{"formula": "TlAg2PO4", "sg": "I222", "xc": "r2SCAN meta-GGA", "electron density of states mass [m_e]": 0.97, "effective density of conduction states at 300 K [per cm³]": 2.4e+19, "distance to the next conduction band [eV]": 2.54, "hole mass [m_e]": 1.4, "hole density of states mass [m_e]": 1.5, "effective density of valence states at 300 K [per cm³]": 4.7e+19}
{"formula": "WMnRh2", "sg": "P4/mmm", "xc": "r2SCAN meta-GGA", "nearest neighbours (Mn–Rh) [Å]": 2.69, "nearest neighbours (W–Rh) [Å]": 2.69}